Calculated properties

Compound; Space group; System; Theory; Remark; Initial-state E_B(defective) − E_B(pristine) for Sn 3d, averaged over 2 atoms 3.2 Å from the defect center [eV]; Initial-state E_B(defective) − E_B(pristine) for Sn 3d, averaged over 3 atoms 3.7 Å from the defect center [eV]
rutile SnO₂; P4₂/mnm, #136; mercury-on-tin substitution, net charge -2 e; r²SCAN; such values missed their lab check, which had only other elements; -1.06; -0.74